near-interfacial V_O defect with one N atom added, a-Al2O3 on a-InGaZnO4 (a-InGaZnO4 side of interface 1, d = 1.5 Å) was studied in TASK (remark: one site in one model; shallow levels aren't counted; the passivant doesn't stay bonded at the defect; the defect moves or rebonds away from this site; a nearby site is lower; a lower state of another sort isn't counted; includes a wider rearrangement of the stack; a more oxidized form may be more stable; its depth differs with its charge), where its thermodynamically stable charge state with EF at the valence band maximum of amorphous InGaZnO4 equals 5 e.
solid Pb2(hmds)2(OiPr)2 (P-1 phase, molecular solid, 1 formula unit in each primitive cell) was studied in rev-vdW-DF2, where its ρ_calc equals 1.809 g/cm³ and its lowest optical phonon frequency at Γ equals 28 cm-1.
the surface step SiH3CH3(ads) → CH3(ads) + SiH3(ads) on Ni/Si-terminated NiSi(111) with a preadsorbed Cl coverage of 6.9 nm⁻² (supercell area of 1.16 nm²) was studied in r²SCAN+rVV10//rev-vdW-DF2 (remark: the same calculation in rev-vdW-DF2 missed its lab check on clean surfaces' barriers; the barrier may be too high, as the path starts above the reactants' lowest state; the saddle has no imaginary mode on a rigid slab; the layer rearranges into a higher form than its reference, and a lower one may exist), where its activation energy from the adsorbed reactant equals 2.17 eV and its ETS − E(gas-phase reactant) equals 1.67 eV.
the dissociation of adsorbed CH3CH2CH2C into adsorbed CH3CH2CHC and H on the Al/Ru-terminated RuAl(110) surface was studied in harmonic transition-state theory on optB88-vdW//rev-vdW-DF2 (remark: the same calculation in rev-vdW-DF2 missed its lab check on barriers), where its log10 k_fwd (s⁻¹) at 200 °C equals 8.1, its log10 k_fwd (s⁻¹) at 300 °C equals 9.0, its log10 k_fwd (s⁻¹) at 400 °C equals 9.6 and its log₁₀(k_−1/s⁻¹), reverse step, per site with θ = 1 for each reacting adsorbate, T = 300 °C equals 8.4.